Computed values

DFT-r2SCAN predicts that C11b Cr2Al (I4/mmm) (+1.5% uniaxial strain along [001], other dimensions held) has a ⟨dNN⟩ of 2.450 angstrom, a shortest bond length from Al to its first coordination sphere of 2.634 angstrom and a distance from Al to its farthest first-shell neighbor of 2.929 angstrom.

HSE06+D3(BJ) gives C10H18Br2N4S2Sn (P-1) (under 0.5 GPa) a computed minimum direct energy gap of 4.572 eV.

DFT-r2SCAN gives O6 Sr2 U1 Zn1 (Fm-3m) (remark: doubtful) a directionally averaged hole effective mass (harmonic mean) of 1.281 mₑ.

LMBJ gives Au1 Co1 Na2 O4 (Pm) (under 4 GPa) a largest atomic spin magnetic moment of 1.957 Bohr magnetons.

revTPSS predicts that Al2 O7 Ti2 (C2/c) (remark: doubtful) has a directionally averaged hole effective mass (harmonic mean) of 2.700 mₑ.

PET-OMat-S (machine-learned potential) predicts that Ag8Ni (I4/mmm) has a lowest optical-branch frequency at the BZ center (negative for an imaginary mode) of 78.49 cm^-1.

DFT-PBEsol gives Cd1 Pb1 Se1 Te1 (P4/nmm) (under 1 GPa) a cell volume per atom of 27.9 Å^3/atom.

DFT-PBEsol predicts that Pb1 Ti5 (Cmmm) (using the Ti5Ge cell parameters) has a DOS near EF (about ±0.2 eV) of 1.148 states/eV per atom.

When unstrained Al1 Fe3 (phase not stated) is measured, the ordered moment is 1.46 μB (for Fe, Fe_A site, simple-cubic sublattice, neutron diffraction). r²SCAN+SOC gives Al1 Fe3 (I4/mmm) (-3% (001) biaxial strain) a DOS near EF (about ±0.2 eV) of 0.694 states/eV per atom, a largest atomic spin magnetic moment of 2.544 Bohr magnetons and a highest atom-resolved orbital moment mL in absolute value of 0.073 Bohr magnetons.

DFT-HSE06 gives Cu2HgSnS2Se2 (C2) a computed energy band gap of 0.47 eV.

DFT-PBEsol gives Ge3 Ta5 Ti1 (R3) (+1.6% (0001) biaxial strain) a DOS near EF (about ±0.2 eV) of 0.464 states/eV per atom, an E_strain of 4.357 meV per atom and a direction-averaged in-plane stress σip (positive for tension) of 2.470 GPa.

MACE-MPA-0 (machine-learned potential) predicts that Ca2 Lu1 P3 Pd7 (I-4m2) (remark: without LO-TO splitting) has a maximum zone-center phonon frequency (no LO-TO splitting) of 296 cm^-1.

DFT-r2SCAN gives Al1 Co1 Pt1 Ti1 (F-43m) a cell volume per atom of 14.0 Å^3/atom.

When GeTe (distorted rock-salt, R3m) is measured, the refractive index is 6 (electronic part, low-frequency (long-wavelength) limit). DFT (LDA) predicts that gamma-GeTe (Pnma) has an optical absorption threshold at 10 per micron of 0.777 eV, a power reflection coefficient at 589 nm of 72.75 %, a refractive index at 589 nm of 4.063, an extinction coefficient k at 589 nm of 5.832, a refractive index at 193 nm of 1.405 and an extinction coefficient k at 193 nm of 1.994.

DFT-HSE06 predicts that Bi1 Na1 O6 Ti2 (C2/m) has a cell volume per atom of 15.3 Å^3/atom.

Measurements on unstrained ZnSiP2 (I-42d) find a band gap of 2.14 eV (124 K, pseudodirect or indirect, weak, E perpendicular to c, possibly defect-related, absorption). GW (G0W0@r²SCAN) predicts that chalcopyrite ZnSiP2 (I-42d) (-2.4% biaxial strain in the (110) plane) has a computed energy band gap of 1.73 eV.

DFT-PBEsol gives Au3 Ta2 (I4/mmm) (+2% strain applied along the [100] axis) a cell volume per atom of 17.1 Å^3/atom.

HLE17 gives B4BiAsSb2 (Amm2) (+1.6% biaxial strain in the (001) plane) a median photon energy hν for optical transitions of 4.511 eV.

DFT-PBEsol gives Co1 Ni2 O6 Ta1 (R3) a DOS near EF (about ±0.2 eV) of 0.678 states/eV per atom, a near-EF spin polarization of -85.15 % and a largest atomic spin magnetic moment of 2.620 Bohr magnetons.

DFT-r2SCAN gives Pd2 Pt1 W1 (I4/mmm) (+4.5% biaxial strain parallel to (001), zero out-of-plane strain) a DOS near EF (about ±0.2 eV) of 0.666 states/eV per atom, a ⟨vF⟩ of 4.208 10⁵ m/s, an E_strain of 101.8 meV per atom and a direction-averaged in-plane stress σip (positive for tension) of 21.38 GPa.

DFT-PBEsol predicts that La1 Nb1 O6 Sr2 (C2/m) has a bulk modulus B of 132 GPa.

r²SCAN+D3(BJ)-ATM predicts that Bi1 Ga1 Pt2 Zr2 (I-42d) (+2% (110) biaxial strain) has a directionally averaged hole effective mass (harmonic mean) of 0.396 mₑ, an E_strain of 11.74 meV per atom and a direction-averaged in-plane stress σip (positive for tension) of 4.289 GPa.

DFT-HSE06 gives ordered Cs2Rb2Zn0.5Hg0.5Bi2 (C2/m) (under 1.5 GPa) an electron effective mass of 0.24 mₑ.

MACE-MPA-0 (machine-learned potential) predicts that Ge2 Rh2 U1 (I4/mmm) (+0.8% strain applied along the [100] axis) has a cell volume per atom of 17.8 Å^3/atom.